Computed values

PBEsol predicts that tetragonal MnPd₄Cu₃ (space group P4/mmm) has a lattice constant a of 4.224 Å, a c of 5.957 Å, a ρ of 10.48 g/cm3, an average nearest-neighbor distance of 2.580 Å and an average distance from Pd to its 8 nearest neighbors of 2.585 Å.
PBEsol gives Nb2Co2SiGe (space group P21/m) (2 + 2 superlattice) an average volume per atom of 13.4 Å³/atom.
MVS predicts that trigonal SnSeS (space group P3m1) (superlattice period 2 + 2) has an electron effective mass of 0.39 m0.
r2SCAN gives tetragonal Sc₄Au₂TlCd (space group P4/mmm) (superlattice period 1 + 1) a density of states N(E) averaged over approximately EF ± 0.4 eV of 0.797 states/eV per atom.